Calculations on the gas-phase reaction Cu(iPr-amd) → Cu + iPr-amd (iPr-amd: N,N'-diisopropylacetamidinate) with a collision-limit estimate on r2SCAN-D4//PBE0-D3(BJ) with Lindemann falloff (remark: not checked against measurements) yield a log k upper limit (base 10, k in s⁻¹) at 300 °C and 100 Pa N2 of -6.9.
With LAK on r2SCAN geometries, we obtain for a Ga atom (bonded to 5 O at 1.88 to 2.01 Å) (the highest in coupling of 3 such) in am-Ga2O3 (quenched sample no. 3, free of defects) (remark: such values missed their lab check; a learned potential made the glass) a ⁷¹Ga quadrupolar coupling constant C_Q of 19.1 MHz.
With r2SCAN+rVV10, we obtain for the reaction Hf(NH3)2* + 4 F* → Hf vacancy + HfF4(NH3)2(g) at a top Hf atom (originally bonded to 6 F) on (100) HfF4 surface (simulation cell with a 1.52 nm² cross-section parallel to the surface) (remark: not checked against measurements) an etch product desorption energy of 4.54 eV.
With DFT (LDA), we obtain for polar orthorhombic (Pca21) HfO2 with Sc on 6.25% of the cation sites and compensating vacancies on 1.56% of the O sites (stress-free, one SQS (Hf30Sc2O63), homogeneous switching, polar layers become spacers and spacers become polar) (remark: not checked against measurements) an energy offset of the reversed-polarization state from the starting state, without dopant migration of 14.4 meV per formula unit and a spontaneous polarisation along c, taken as half the switched charge of 52.9 μC/cm2.
With r2SCAN ΔSCF on r2SCAN+rVV10 geometries, we obtain for a Ta atom (in Cl3Ta; bonded to 3 Cl, and to Si and 2 Ni of the surface) of reacted TaCl5 (split into Cl3Ta (on Ni and Si) and 2 × Cl (on Si)) on clean NiSi(010) (Pnma setting, b the shortest axis) (0.89 nm⁻² coverage) (remark: not checked against measurements; the thin slab distorts; the surface is metastable, as it has a lower form; other products may be lower; less sure for a transition metal in a compound) a shift in Ta 4f7/2 core ionisation energy (binding energy plus adsorbate-free surface work function) relative to tantalum attached to 5 Cl in TaCl5 gas of -4.75 eV, an initial-state Ta 4f7/2 binding energy shift (vs. Ta bound to 5 Cl in gaseous TaCl5, work function of the adsorbate-free surface added) of -1.70 eV and a screening contribution to the Ta 4f7/2 binding energy shift with respect to Ta bound to 5 Cl in gaseous TaCl5, with the work function of the adsorbate-free surface added of -3.05 eV.
With DFT-r2SCAN, we obtain for interstitial F in amorphous In-Ga-Zn oxide (In:Ga:Zn = 1:1:4) (charge -1, as a fluoride ion, with F bonded to Zn at 2.05 Å, In at 2.14 Å, Zn at 2.18 Å) (remark: a learned potential made the glass) a highest harmonic frequency from a partial Hessian of the defect atoms only of 372 cm^-1 and a Bader charge on that F atom of -0.79 e.
With r2SCAN+rVV10, we obtain for interstitial Al in monoclinic As2Se3 [P21/c] a r_min(Al–Se), charge state q = +3 of 2.52 Å and a r_min(Al–Se), charge state q = +1 of 2.35 Å.
Calculations on the reaction Cu(acac)2* + H* → Cu(acac)* + Hacac* on Al-terminated θ-CuAl2(001) (Hacac: acetylacetone (enol), acac: acetylacetonate) with rev-vdW-DF2 (remark: the barrier may be far too high, as the path may not begin at the reactant's lowest pose) yield a TS Cu···O distance (bond cleavage) of 2.54 Å, an O-H bond length in the transition state (forming bond) of 1.21 Å, an imaginary frequency of the transition state (magnitude, rigid slab) of 1325 cm^-1, a Q_ads^TS (Bader, net) of -3.01 e and a ZPE difference between transition state and initial state of -0.07 eV.
Calculations on tetrakis(tert-butoxo)hafnium adsorbed on a full inhibitor layer of ethanol (bound by EtOH → C2H5O* + ½ H2; 5.7 per nm²), less one molecule per cell, on bare Ru(0001) (1.57 nm² cell) with optB88-vdW//r2SCAN+rVV10 (remark: not checked against measurements) yield a non-dissociative adsorption energy (negative if bound) of -1.18 eV.
Calculations on S on Si's site in 4H-SiC [P63mc] (in its lowest form at each charge) with DFT-HSE06 (remark: the same atoms are lower as another defect; not checked against measurements) yield a lowest principal elastic dipole moment at charge +1 and EF = Ev (positive sign: defect expands the lattice) of -5.6 eV, a middle eigenvalue of the elastic dipole tensor, charge state +1, EF at the valence band maximum (positive for lattice expansion) of 0.3 eV and a largest principal value of the elastic dipole tensor in charge state +1 with the Fermi level at the VBM (positive for lattice expansion) of 12.2 eV.
Calculations on the etch step (*O)3SiF + H2S(g) → (*O)2SiF(SH) + *OH (H2S breaking the Si-O back bond) on amorphous SiO2 with 4.1 OH per nm² (at the Si that starts bonded to F at 1.58, O at 1.60, O at 1.61 and O at 1.63 Å, whose 1.63 Å bond breaks, 1.45 nm² cell) with HSE06-D3(BJ)//r2SCAN+rVV10 with a ωB97M-V cluster correction (remark: r2SCAN+rVV10 missed its lab check on barriers; one patch of a glass that a learned potential made; one site of one small amorphous model; the reference surface relaxed to a lower form; the surface is metastable, as it has a lower form) yield an energy barrier from the adsorbed reactants to the transition state of 2.11 eV, a transition-state energy relative to the separated reactants of 1.66 eV, a reverse activation barrier of 2.01 eV and an overall activation barrier ΔE‡ (largest uphill difference between any state and a subsequent one) of 2.11 eV.
Calculations on the product-side complex on the gas-phase silylation pathway from Hf(CH3O)4 + SiH4 to Hf(CH3O)3(SiH3) + CH3OH (singlet state) with ωB97M-V//ωB97X-D3(BJ) (remark: not checked against measurements) yield a ΔH(298 K) relative to separated reactants of 101.8 kJ/mol.
Calculations on the reaction MoH(Cp)* → Mo(Cp)* + H* on Mo(321) with rev-vdW-DF2 yield a TS Mo···H distance (bond cleavage) of 2.37 Å, an imaginary frequency of the transition state (magnitude, rigid slab) of 565 cm^-1, a Q_ads^TS (Bader, net) of -1.41 e and a ZPE difference between transition state and initial state of -0.07 eV.
Calculations on aqueous Si(NH2)F2-NH2 (before any attack on the bond shown by the dash) with B3LYP-D4/C-PCM yield an internuclear distance of the scissile Si–N bond to the leaving group of 1.676 Å.
Calculations on a perovskite cell of 8 SrTiO3 units with 3 of its titanium atoms replaced by zirconium (one SQS supercell relaxed to zero stress, P1 symmetry, apc ≤ bpc ≤ cpc, monodomain, fixed-strain response at T = 0 K) with DFT (LDA) (remark: the same calculation in r2SCAN+rVV10 missed its lab check; the cell is polar, so this may be a frozen ferroelectric's response; omits the quantum motion that keeps real SrTiO3 non-polar) yield an average static permittivity ⟨εs⟩ of 82.3, a total (electronic + ionic) dielectric constant along a of 86.7, a static permittivity in the b direction of 88.1 and a total (ionic + electronic) dielectric constant in the c direction of 72.0.
With HSE06 on r2SCAN geometries, we obtain for an O atom (bonded to 4 In; 3.86 Å from the defect) at interstitial H (charge +1; as a hydroxyl; nearest metals In at 2.5 Å, In at 2.6 Å, In at 2.6 Å, In at 2.9 Å and In at 3.1 Å) in amorphous multicomponent oxide with In, Ga and Zn cations in a mole ratio of 10:1:1 (remark: such values missed their lab check; a learned potential made the glass) a ¹⁷O quadrupole coupling constant (C_Q) of -3.04 MHz.